Simulation summary

Within GGA-PBE, MoSCl (F4̄3m) is found to have a net magnetization of 0.00 μB/atom.
KAuS (Cmcm) was studied in r²SCAN, where its net magnetization equals 0.00 μB/atom.
Within r²SCAN, EuGa₂Te₄ (Cccm) is found to have a net magnetization of 1.00 μB/atom.
Within r2SCAN+rVV10, K3ScCl6 (P21/c) is found to have a net magnetization of 0.00 μB/atom.
Ru₂Ir₂B₃ (P6₃/mmc) was studied in r²SCAN, where its net magnetization equals 0.00 μB/atom.
CaZn2Sb2 (P-3m1) was studied in HSE, where its net magnetization equals 0.00 μB/atom.
Al2NbO5F (C2/m) was studied in r2SCAN+D4, where its net magnetization equals 0.00 μB/atom.
Within r²SCAN, Ca₂Zn₂HfN₄ (C2/m) is found to have a net magnetization of 0.00 μB/atom.
Within r2SCAN+D4, AsCl3 (R-3) is found to have a net magnetization of 0.00 μB/atom.
Within GGA-PBE, CsGaO₂ (I4̄2d) is found to have a net magnetization of 0.00 μB/atom.
Nb₂MoB₄ (Immm) was studied in r²SCAN, where its net magnetization equals 0.00 μB/atom.
HgBr₂ (Pa3̄) was studied in r2SCAN+rVV10, where its net magnetization equals 0.00 μB/atom.
Cu₂MgZrO₄ (C2/m) was studied in r2SCANh, where its net magnetization equals 0.00 μB/atom.
Within HSEsol, CsSnSb (P6₃mc) is found to have a net magnetization of 0.00 μB/atom.
Within r2SCAN+rVV10, PbCoIO₆ (P312) is found to have a net magnetization of 0.00 μB/atom.
Within r²SCAN, KBaFe₄As₄ (Cmmm) is found to have a net magnetization of 0.00 μB/atom.
CrV2O4 (I41md) was studied in r²SCAN, where its net magnetization equals 0.00 μB/atom.
LiV₄O₈ (C2/m) was studied in r2SCAN+U (remark: the magnetic order is undecided), where its net magnetization equals 0.00 μB/atom.
ordered MgTe₀.₂₅Se₀.₇₅ (P6̄m2) was studied in r2SCAN+rVV10, where its net magnetization equals 0.00 μB/atom.
Y2AlCrO6 (P21/c) was studied in r2SCAN+U (remark: the magnetic order is undecided), where its net magnetization equals 0.30 μB/atom.
MnZrCl₆ (R3) was studied in r2SCAN+U, where its net magnetization equals 0.62 μB/atom.
USiSe (I4/mmm) was studied in r²SCAN (remark: the magnetic order is undecided), where its net magnetization equals 0.72 μB/atom.
Within r²SCAN, La₂CuBr (R3̄m) is found to have a net magnetization of 0.12 μB/atom.
Within r²SCAN, Rb₂NpF₈ (I4/mmm) (remark: the magnetic order is undecided) is found to have a net magnetization of 0.09 μB/atom.
Within r²SCAN, Ac2Ge2F (Cmcm) is found to have a net magnetization of 0.00 μB/atom.
WSe3Br6 (P-1) was studied in r2SCAN+rVV10, where its net magnetization equals 0.00 μB/atom.
SrMnO₃ (Pnma) was studied in r2SCAN+U, where its net magnetization equals 0.00 μB/atom.
Within r²SCAN, Al₃Cr₃P₂Te₆ (R3̄m) is found to have a net magnetization of 0.00 μB/atom.
Na₂LiSb (Cmcm) was studied in GGA-PBE, where its net magnetization equals 0.00 μB/atom.
Within GGA-PBE, Tm₂Pt₂In (P4/mbm) (remark: 4f moments left out) is found to have a net magnetization of 0.00 μB/atom.
RbBa₂F₅ (C2/c) was studied in r²SCAN, where its net magnetization equals 0.00 μB/atom.
Within r²SCAN, SrIn₂S₄ (Fddd) is found to have a net magnetization of 0.00 μB/atom.